DFT results

1. decomposition of surface-bound CH$_2$CCCHCHC to surface-bound CHCCCHCHC and hydrogen adatom on Ir(211): harmonic transition-state theory on rev-vdW-DF2 (remark: this method missed its lab check on barriers) log10 of the rate constant of the forward reaction in s⁻¹ at 200 °C 7.1, log10 of the rate constant of the forward reaction in s⁻¹ at 300 °C 8.3, log10 of the rate constant of the forward reaction in s⁻¹ at 400 °C 9.2, log10 of the reverse rate constant in s⁻¹ at 300 °C, per site at unit coverages 4.2
2. elementary step O$_2$* → 2O* on Rh(111) with a Cl precoverage of 6.0 × 10¹⁴ atoms/cm², supercell area of 1.01 nm²: harmonic transition-state theory on r2SCAN+rVV10//rev-vdW-DF2 (remark: the same calculation in rev-vdW-DF2 missed its lab check on clean surfaces' barriers; the slab's lower magnetic state isn't used) log10 of the rate constant of the forward reaction in s⁻¹ at 200 °C 9.4, log10 of the rate constant of the forward reaction in s⁻¹ at 300 °C 10.1, log10 of the rate constant of the forward reaction in s⁻¹ at 400 °C 10.5, log10 of the reverse rate constant in s⁻¹ at 300 °C, per site at unit coverages -8.9
3. reaction Ru(C2H5)Cp(CO)2* → RuCp(CO)2* + C2H5* on Ru(0001) precovered with 7.5 NH per nm², supercell area of 1.59 nm²: harmonic transition-state theory on rev-vdW-DF2 (remark: this method missed its lab check on clean surfaces' barriers; may be too fast, as any rise to the separated fragments isn't counted) log10 of the rate constant of the forward reaction in s⁻¹ at 200 °C 3.3, log10 of the rate constant of the forward reaction in s⁻¹ at 300 °C 4.9, log10 of the rate constant of the forward reaction in s⁻¹ at 400 °C 6.1, log10 of the reactive uptake coefficient at 300 °C, excluding site blocking by the layer 0.0
4. acac* + H$_2$O* → Hacac* + OH* on Mo(110), Hacac: acetylacetone (enol), acac: acetylacetonate: harmonic transition-state theory on rev-vdW-DF2 (remark: this method missed its lab check on barriers) log10 k$_{fwd}$ (s⁻¹ per site, unit coverages) at 200 °C 10.2, log10 k$_{fwd}$ (s⁻¹ per site, unit coverages) at 300 °C 10.3, log10 k$_{fwd}$ (s⁻¹ per site, unit coverages) at 400 °C 10.4, log10 of the reverse rate constant in s⁻¹ at 300 °C, per site at unit coverages 10.3
5. breakup of surface-bound CH$_2$C into surface-bound CHC and H fragments on (021)-oriented, Si-terminated C49 TiSi$_2$ (crystal axes chosen so that a < c < b): harmonic transition-state theory on RPBE//rev-vdW-DF2 log10 of the rate constant of the forward reaction in s⁻¹ at 200 °C 4.1, log10 of the rate constant of the forward reaction in s⁻¹ at 300 °C 5.6, log10 of the rate constant of the forward reaction in s⁻¹ at 400 °C 6.7, log10 of the reverse rate constant in s⁻¹ at 300 °C, per site at unit coverages 6.5